{"formula": "K2H2TeO5", "sg": "C2/m, No. 12", "xc": "r²SCAN", "mean atomic volume [Å3/atom]": 14.3}
{"formula": "Yb2HfZrSb2", "sg": "P-4m2, No. 115", "case": "(001)-oriented surface", "xc": "r2SCAN+rVV10", "work function φ [eV]": 2.60}
{"formula": "NbOF3", "sg": "Imm2", "xc": "r2SCAN+rVV10", "computed band gap [eV]": 4.03}
{"formula": "ZrSi2-type hafnium disilicide", "xc": "r²SCAN", "formation enthalpy [eV per atom]": -0.56}